Simulation summary

When a surface Ru atom (bonded to 6 Al and 4 Ru, and to S of the adsorbate; 0.1 Å above the adsorbate-free surface's top heavy atom) beside reacted MeSH (split into CH3S (on Ru) and H (on Ru)) on bare RuAl(110) (coverage 1.00 per nm²) is calculated with r2SCAN ΔSCF on r2SCAN+rVV10 geometries (remark: its lab check passed, but had no case like this; other products may be lower), the binding energy offset of the ruthenium 3d5/2 photoemission peak from the substrate's own peak is 0.34 eV, the initial-state term of ΔE_B(Ru 3d5/2) relative to the substrate line is 0.39 eV and the final-state term of ΔE_B(Ru 3d5/2) relative to the substrate peak is -0.05 eV.